Calculated properties

Crystal & Symmetry & System & Method & Remark & Equilibrium activation energy of diffusion by C vacancies, from its most stable site (Hf-rich) [eV] & Equilibrium activation energy of diffusion by C vacancies, from its most stable site (C-rich) [eV] \\
\hline
HfC & Fm-3m & dissolved Pt, rich limits set by the pure elements or spontaneous vacancies, ignoring other compounds & r2SCAN & this method missed its lab check & 3.88 & 6.27 \\